- nickel monosilicide (space group Pnma, No. 62), freestanding 3-nm-thick (010)-oriented thin film, conduction along [001] at 300 K, 18 atomic planes thick: r2SCAN meta-GGA (remark: not checked against measurements) width-normalized ballistic conductance at ΔEF = -0.2 eV 16.0 G₀/nm, width-normalized ballistic conductance at ΔEF = -0.1 eV 15.5 G₀/nm, width-normalized ballistic conductance at ΔEF = +0.1 eV 16.9 G₀/nm, width-normalized ballistic conductance at ΔEF = +0.2 eV 17.2 G₀/nm
- molybdenum disilicide (space group I4/mmm, No. 139), freestanding 0.91-nm-thick (110)-oriented thin film, conduction along [1-1-1] at 300 K, 4 atomic planes thick: PBEsol + non-self-consistent spin-orbit coupling on rescaled r2SCAN geometries (remark: not checked against measurements) width-normalized ballistic conductance at ΔEF = -0.2 eV 6.61 G₀/nm, width-normalized ballistic conductance at ΔEF = -0.1 eV 5.65 G₀/nm, width-normalized ballistic conductance at ΔEF = +0.1 eV 4.56 G₀/nm, width-normalized ballistic conductance at ΔEF = +0.2 eV 5.11 G₀/nm
- rhodium aluminide (space group Pm-3m, No. 221), freestanding 0.45-nm-thick (100)-oriented thin film, thickness 3 atomic layers, two Al-terminated surfaces, T = 300 K, I ∥ [011]: RPBE on rescaled r2SCAN geometries (remark: not checked against measurements; the relaxation wasn't fully converged; functionals differ widely on its moments) width-normalized ballistic conductance at ΔEF = -0.2 eV 4.81 G₀/nm, width-normalized ballistic conductance at ΔEF = -0.1 eV 5.63 G₀/nm, width-normalized ballistic conductance at ΔEF = +0.1 eV 6.63 G₀/nm, width-normalized ballistic conductance at ΔEF = +0.2 eV 7.34 G₀/nm
- iridium (space group Fm-3m, No. 225), freestanding 1.09-nm-thick (110)-oriented thin film, 8 atomic layers thick, top surface covered by an ordered oxygen overlayer at 9.5 atoms nm⁻², T = 300 K, current ∥ [001]: PBEsol on rescaled r2SCAN geometries (remark: not checked against measurements) ballistic conductance normalised to width 14.9 G₀/nm, conductance per unit cross-section in the ballistic limit 1.06 ×10¹⁵ S/m², specific ballistic conductance (G/A) divided by its bulk value 0.516, conductivity relative to bulk at the same constant relaxation time 0.230
- molybdenum (space group Im-3m, No. 229), freestanding 0.73-nm-thick (111)-oriented thin film, 8 atomic layers thick, top surface covered by an ordered chlorine overlayer at 5.8 atoms nm⁻², T = 300 K, current ∥ [10-1]: RPBE on rescaled r2SCAN geometries (remark: not checked against measurements) ballistic conductance normalised to width 5.72 G₀/nm, conductance per unit cross-section in the ballistic limit 0.605 ×10¹⁵ S/m², specific ballistic conductance (G/A) divided by its bulk value 0.518, conductivity relative to bulk at the same constant relaxation time 0.152, ballistic conductance relative to the clean film along the same crystal direction 0.803
- molybdenum phosphide (space group P-6m2, No. 187), freestanding 3.02-nm-thick (0001)-oriented thin film, thickness 19 atomic layers, two P-terminated surfaces, T = 300 K, I ∥ [1-100]: RPBE on rescaled r2SCAN geometries (remark: not checked against measurements) ballistic conductance normalised to width 21.4 G₀/nm, conductance per unit cross-section in the ballistic limit 0.546 ×10¹⁵ S/m², specific ballistic conductance (G/A) divided by its bulk value 0.914, conductivity relative to bulk at the same constant relaxation time 0.685
- ruthenium aluminide (space group Pm-3m, No. 221), freestanding 1.94-nm-thick (100)-oriented thin film, thickness 13 atomic layers, two Al-terminated surfaces, T = 300 K, I ∥ [011]: RPBE on rescaled r2SCAN geometries (remark: not checked against measurements) ballistic conductance normalised to width 25.5 G₀/nm, conductance per unit cross-section in the ballistic limit 1.01 ×10¹⁵ S/m², specific ballistic conductance (G/A) divided by its bulk value 0.758, conductivity relative to bulk at the same constant relaxation time 0.751
- cobalt disilicide (space group Fm-3m, No. 225), freestanding 0.51-nm-thick (111)-oriented thin film, 5 atomic layers, symmetric Si termination, as-cut d12 = 1.53 Å to the subsurface Si layer, T = 300 K, I ∥ [10-1]: RPBE on rescaled r2SCAN geometries (remark: not checked against measurements) ballistic conductance normalised to width 5.78 G₀/nm, conductance per unit cross-section in the ballistic limit 0.864 ×10¹⁵ S/m², specific ballistic conductance (G/A) divided by its bulk value 1.10, conductivity relative to bulk at the same constant relaxation time 0.935
- rhodium (space group Fm-3m, No. 225), freestanding 1.14-nm-thick (100)-oriented thin film, 6 atomic layers thick, top surface covered by an ordered hydrogen overlayer at 6.9 atoms nm⁻², T = 300 K, current ∥ [011]: r2SCAN meta-GGA (remark: not checked against measurements) width-normalized ballistic conductance at ΔEF = -0.2 eV 21.1 G₀/nm, width-normalized ballistic conductance at ΔEF = -0.1 eV 20.4 G₀/nm, width-normalized ballistic conductance at ΔEF = +0.1 eV 20.0 G₀/nm, width-normalized ballistic conductance at ΔEF = +0.2 eV 20.9 G₀/nm
- cobalt (space group P63/mmc, No. 194), freestanding 2.97-nm-thick (0001)-oriented thin film, conduction along [11-20] at 300 K, 15 atomic planes thick: DFT (PBEsol) (remark: not checked against measurements) width-normalized ballistic conductance at ΔEF = -0.2 eV 41.3 G₀/nm, width-normalized ballistic conductance at ΔEF = -0.1 eV 42.2 G₀/nm, width-normalized ballistic conductance at ΔEF = +0.1 eV 44.5 G₀/nm, width-normalized ballistic conductance at ΔEF = +0.2 eV 46.8 G₀/nm
- nickel monoaluminide (space group Pm-3m, No. 221), freestanding 1.86-nm-thick (100)-oriented thin film, thickness 13 atomic layers, two Al-terminated surfaces, T = 300 K, I ∥ [011]: PBEsol on rescaled r2SCAN geometries (remark: not checked against measurements) width-normalized ballistic conductance at ΔEF = -0.2 eV 24.4 G₀/nm, width-normalized ballistic conductance at ΔEF = -0.1 eV 23.6 G₀/nm, width-normalized ballistic conductance at ΔEF = +0.1 eV 24.8 G₀/nm, width-normalized ballistic conductance at ΔEF = +0.2 eV 24.8 G₀/nm
- CuAl2 (space group I4/mcm), free-standing 0.57 nm thick (110) film, 5 atomic layers, both faces Al-terminated and cut 1.35 Å above the next Al layer, with 4.9 N atoms/nm² adsorbed in an ordered layer on the top face, 300 K, current along [1-1-1]: RPBE on rescaled r2SCAN geometries (remark: not checked against measurements) width-normalized ballistic conductance at ΔEF = -0.2 eV 3.00 G₀/nm, width-normalized ballistic conductance at ΔEF = -0.1 eV 4.61 G₀/nm, width-normalized ballistic conductance at ΔEF = +0.1 eV 5.39 G₀/nm, width-normalized ballistic conductance at ΔEF = +0.2 eV 4.30 G₀/nm